First-principles data

Crystal & System & Theory & Remark & log10 of the relative uptake rate on W(110) versus SiO$_2$ at 150 °C & log10 of the relative uptake rate on W(110) versus SiO$_2$ at 250 °C & log10 of the relative uptake rate on W(110) versus SiO$_2$ at 350 °C \\
\hline
bare W(110) versus amorphous SiO2 with 4.1 OH per nm² & initial uptake of Hf(NO3)4 after the inhibitor acetylacetone (enol) (100 Pa; a full layer wherever it stays), precursor at 10 Pa & transition-state theory on rev-vdW-DF2//r²SCAN+rVV10 (no better than guessing on published processes) & this method missed its lab check on sticking probabilities; first steps on ideal surfaces, not a film's selectivity; one patch of a glass that a learned potential made; the slab has a lower form; this approach missed its lab check on selectivity; uptake on W(110) may be too high & 4.7 & 5.0 & 5.2 \\